Calculated properties

trigonal AgIrAsO6 (No. 163) was studied in r2SCAN, where its formation energy equals -0.8 eV/atom.

K3Bi3HfSe8 (R-3m) was studied in r2SCAN+rVV10, where its formation energy equals -1.0 eV/atom.

Within r2SCAN, tetragonal Cu2HgO4 (No. 88) is found to have a formation energy of -0.6 eV/atom.

Within r2SCAN, rhombohedral Sc2(CN2)3 (No. 167) is found to have a formation energy of -0.9 eV/atom.

Nb2AlC MAX phase (No. 194) was studied in r2SCAN, where its formation energy equals -0.6 eV/atom.

rhombohedral NiGeF6 (No. 148) was studied in r2SCAN+U, where its formation energy equals -2.6 eV/atom.

trigonal MgTa2O6 (No. 150) was studied in r2SCAN, where its formation energy equals -3.1 eV/atom.

Within r2SCAN, NdAlO3 perovskite (No. 167) is found to have a formation energy of -3.6 eV/atom. In experiments on it, the formation enthalpy is -1794.1 kJ/mol (perovskite, 298 K).

hexagonal Ca7H12Cl2 (No. 174) was studied in r2SCAN, where its formation energy equals -1.0 eV/atom.

orthorhombic TbCoO3 (No. 62) was studied in r2SCAN+U, where its formation energy equals -2.6 eV/atom.

Na3Co2SbO6 (C2/m) was studied in r2SCAN+U, where its formation energy equals -1.7 eV/atom.

KLi2As (Pmmn) was studied in r2SCAN, where its formation energy equals -0.7 eV/atom.

Within r2SCAN, tetragonal CuMg2F6 (No. 136) is found to have a formation energy of -3.1 eV/atom.

Within r2SCAN+U+rVV10, CsVBr3 (P63/mmc) is found to have a formation energy of -1.6 eV/atom.

AgCd2GaSe4 (I-42m) was studied in r2SCAN+rVV10, where its formation energy equals -0.6 eV/atom.

monoclinic CaHfGe2O7 (No. 5) was studied in r2SCAN, where its formation energy equals -2.7 eV/atom.